Computed values

Compound	Symmetry	measured	Method	Result
cubic Sc2RuSn	Fm-3m, no. 225	-	r2SCAN meta-GGA	ρ 6.71 g cm⁻³; cohesive energy (E_coh) 4.96 eV atom⁻¹; DOS at the Fermi level 0.502 per eV per atom
tetragonal Pb2CdZn3W2O12	I41/acd, no. 142	-	r2SCAN+U	ρ 8.11 g cm⁻³; decomposition energy ΔEd (compound minus competing phases) 35 meV per atom
trigonal Sr4CdSi7	P3m1, no. 156	-	r2SCAN meta-GGA	ρ 3.78 g cm⁻³; cohesive energy (E_coh) 3.81 eV atom⁻¹; DOS at the Fermi level 0.265 per eV per atom
tetragonal Mg4HgS5	I4/m, no. 87	-	r2SCAN meta-GGA	ρ 4.12 g cm⁻³; decomposition energy ΔEd (compound minus competing phases) 70 meV per atom; cohesive energy (E_coh) 3.53 eV atom⁻¹
monoclinic NaMg2BiSe	P21/c, no. 14	-	r2SCAN+rVV10	ρ 4.40 g cm⁻³; decomposition energy ΔEd (compound minus competing phases) 44 meV per atom; cohesive energy (E_coh) 2.86 eV atom⁻¹
cubic FeNiAs6	Pn-3, no. 201	-	r2SCAN meta-GGA	ρ 6.70 g cm⁻³; decomposition energy ΔEd (compound minus competing phases) -47 meV per atom; cohesive energy (E_coh) 3.53 eV atom⁻¹; DOS at the Fermi level 0.01 per eV per atom
orthorhombic Zn2BeO3	Imm2, no. 44	-	r2SCAN+rVV10	ρ 5.27 g cm⁻³; decomposition energy ΔEd (compound minus competing phases) 59 meV per atom; cohesive energy (E_coh) 4.67 eV atom⁻¹
Bi	C2/m	Bi (R-3m): cohesive energy 2.15 eV per atom; Bi (phase not stated): density 9.8 g/cm³ (solid phase)	r2SCAN+rVV10	ρ 10.45 g cm⁻³; decomposition energy ΔEd (compound minus competing phases) 67 meV per atom; cohesive energy (E_coh) 2.46 eV atom⁻¹; DOS at the Fermi level 0.51 per eV per atom
rhombohedral CsSiI3	R3m, no. 160	-	r2SCAN+rVV10	ρ 4.38 g cm⁻³; decomposition energy ΔEd (compound minus competing phases) 122 meV per atom; cohesive energy (E_coh) 2.78 eV atom⁻¹
rhombohedral YInN2	R-3m, no. 166	-	r2SCAN meta-GGA	ρ 7.08 g cm⁻³; decomposition energy ΔEd (compound minus competing phases) 80 meV per atom; cohesive energy (E_coh) 4.97 eV atom⁻¹
tetragonal AgZn2GaSe4	P-42m, no. 111	-	r2SCAN meta-GGA	ρ 5.45 g cm⁻³; cohesive energy (E_coh) 3.00 eV atom⁻¹
orthorhombic HgO	-	density 11.2 g/cm³ (298 K), cohesive energy 401.32 kJ/mol (enthalpy of atomisation at 298.15 K)	r2SCAN meta-GGA	ρ 10.74 g cm⁻³; cohesive energy (E_coh) 2.05 eV atom⁻¹
rhombohedral CuAlSiO4	R-3, no. 148	-	r2SCAN+U	ρ 3.61 g cm⁻³; decomposition energy ΔEd (compound minus competing phases) 106 meV per atom
orthorhombic CsAgCuNbTe4	Ama2, no. 40	-	r2SCAN+rVV10	ρ 5.61 g cm⁻³; decomposition energy ΔEd (compound minus competing phases) -4 meV per atom; cohesive energy (E_coh) 3.68 eV atom⁻¹
Na4NiO3	C2/m	-	r2SCAN+U	ρ 2.94 g cm⁻³; decomposition energy ΔEd (compound minus competing phases) 99 meV per atom
monoclinic YZr5N6	C2/m, no. 12	-	r2SCAN meta-GGA	ρ 7.02 g cm⁻³; decomposition energy ΔEd (compound minus competing phases) 22 meV per atom; cohesive energy (E_coh) 7.04 eV atom⁻¹; DOS at the Fermi level 0.31 per eV per atom